DD-r2SCANH predicts that orthorhombic Ag₃NbSe₂Te₂ in Cmm2, no. 35 has a computed smallest direct gap of 2.570 eV.
DFT (r2SCAN) gives orthorhombic Sc₂Al₃N₅ in Imm2, no. 44 a formation energy of -1.6 eV/atom.
hybrid DFT (HSE06) gives tetragonal VIr₂Zn in P4/mmm, no. 123 (biaxial ε_∥ = -1%, (001) plane) a density of states within about 0.2 eV of the Fermi level of 0.504 states/eV per atom, a mean Fermi velocity of 6.271 10⁵ m/s, an energy relative to the unstrained cell of 2.840 meV/atom and a mean in-plane stress, positive in tension of -2.959 GPa.
PBEsol+DMFT predicts that Li2MnSnSe4 in I-4 has a computed band gap of 2.1 eV. In experiments on Li2MnSnSe4 (orthorhombic), the band gap is 2.03 eV.
PET-OMat-S (machine-learned potential) predicts that PtAg5 in P-6m2 has a volume of 17 Å³/atom.
DFT (r2SCAN) gives orthorhombic Ag₃Pt₅ in Amm2, no. 38 a volume of 16 Å³/atom.
LAK gives ReMoSSe3 in P3m1 a computed band gap of 0.0 eV.
rVV10 predicts that monoclinic HfPt₂S₂Se₄ in Cm, no. 8 has a lowest optical phonon at the zone centre (negative if imaginary) of 28.66 cm⁻¹.
PBEsol+DMFT gives rhombohedral NbZrCN in R3m, no. 160 (fixed VZrCN cell) a largest lasting moment of a d shell in the paramagnet of 0.047 μB, a largest instantaneous moment of a d shell of 1.635 μB and a mass enhancement of the quasiparticles of 1.048.
MACE-MPA-0 (machine-learned potential) predicts that tetragonal TaVTi₄Ga₂ in I4/mmm, no. 139 (remark: doubtful: it relaxed to a cell whose proportions differ from the given one's by over 8%) has a volume of 16 Å³/atom.
DFT (PBEsol) predicts that orthorhombic BeZn₄Se₃Te₂ in Imm2, no. 44 has a bulk modulus of 60 GPa.
SevenNet-0 (machine-learned potential) gives tetragonal HfSc₃Ta₄Ga₄ in I4mm, no. 107 (ε_[100] = -4.5%, uniaxial) a lowest optical phonon at the zone centre (negative if imaginary) of 25.04 cm⁻¹.